DFT results

r2SCAN predicts that a fluorine interstitial in SrNb₄O₆ [P4/mmm, no. 123] has a relaxation volume of one F interstitial of 11.1 Å3 and a change in total magnetic moment of the cell on adding one F atom of 1.02 μB.
r2SCAN gives a fluorine interstitial in Co₁₄Al [P4₂/mnm, no. 136] a relaxation volume of one F interstitial of 12.8 Å3 and a change in total magnetic moment of the cell on adding one F atom of -0.10 μB.
r2SCAN gives a fluorine interstitial in Mo₈Ga₄₁ [R3̄, no. 148] a relaxation volume of one F interstitial of 15.2 Å3 and a change in total magnetic moment of the cell on adding one F atom of 0.00 μB.
r2SCAN predicts that interstitial F in MnGeN2 [Pna21] has a relaxation volume of one F interstitial of 7.0 Å3 and a change in total magnetic moment of the cell on adding one F atom of 1 μB.
r2SCAN gives interstitial F in wolframite-type ScNbO4 [P2/c] a relaxation volume of one F interstitial of 0.6 Å3 and a change in total magnetic moment of the cell on adding one F atom of 1 μB.
r2SCAN+rVV10 predicts that a fluorine interstitial in ordered CdSe₀.₂₅S₀.₇₅ [Pmn2₁, no. 31] has a relaxation volume of one F interstitial of 0.0 Å3 and a change in total magnetic moment of the cell on adding one F atom of 0.00 μB.
r2SCAN gives a fluorine interstitial in Ta₃SiC₂ [P6₃/mmc, no. 194] a relaxation volume of one F interstitial of 10.2 Å3 and a change in total magnetic moment of the cell on adding one F atom of 0.00 μB.
r2SCAN gives a fluorine interstitial in B2 MnNi [Pm3̄m, no. 221] a relaxation volume of one F interstitial of 14.5 Å3 and a change in total magnetic moment of the cell on adding one F atom of -0.50 μB.
r2SCAN predicts that a fluorine interstitial in Pt₃Sn₂Sb₄ [Pm, no. 6] has a relaxation volume of one F interstitial of 12.0 Å3 and a change in total magnetic moment of the cell on adding one F atom of 0.00 μB.
r2SCAN+rVV10 predicts that a fluorine interstitial in ordered MgTe₀.₇₅S₀.₂₅ [Pmm2, no. 25] has a relaxation volume of one F interstitial of -1.6 Å3 and a change in total magnetic moment of the cell on adding one F atom of 0.00 μB.
r2SCAN gives interstitial F in IrN2 [P21/c] a relaxation volume of one F interstitial of 13.0 Å3 and a change in total magnetic moment of the cell on adding one F atom of 0.99 μB.
r2SCAN predicts that a fluorine interstitial in α-nickel sulphide [P6₃/mmc, no. 194] has a relaxation volume of one F interstitial of 126.0 Å3 and a change in total magnetic moment of the cell on adding one F atom of 2.99 μB.
r2SCAN gives interstitial F in Co7NiSi16 [Fm-3m] a relaxation volume of one F interstitial of 14.7 Å3 and a change in total magnetic moment of the cell on adding one F atom of 0.00 μB.
r2SCAN predicts that a fluorine interstitial in fluorite-type cobalt disilicide [Fm3̄m, no. 225] has a relaxation volume of one F interstitial of 14.8 Å3 and a change in total magnetic moment of the cell on adding one F atom of 0.00 μB.
r2SCAN gives a fluorine interstitial in Mg₄ZrN₄ [P1̄, no. 2] a relaxation volume of one F interstitial of -16.4 Å3 and a change in total magnetic moment of the cell on adding one F atom of 1 μB.
r2SCAN+rVV10 gives a fluorine interstitial in MgHg₂Se₃ [Imm2, no. 44] a relaxation volume of one F interstitial of -1.5 Å3 and a change in total magnetic moment of the cell on adding one F atom of 0.00 μB.